First-principles data

Compound, System, Functional, Remark, Result
alpha-Al2O3, "Ge–vacancy complex (Ge_Al–V_Al), charge state 0, total spin 1, approximate point group C1", r2SCAN on HSE06 geometries, the ground state is unsure, spin population summed over all Al atoms -0.03 electrons; spin population summed over all Ge atoms 0.00 electrons; spin population summed over all O atoms 2.03 electrons
2H-AlN, "Al-site As (As_Al), q = -1, S = 1/2, approximate Cs symmetry", r2SCAN on HSE06 geometries, this charge is never the stable one, spin population summed over all Al atoms 0.14 electrons; spin population summed over all As atoms 0.46 electrons; spin population summed over all N atoms 0.41 electrons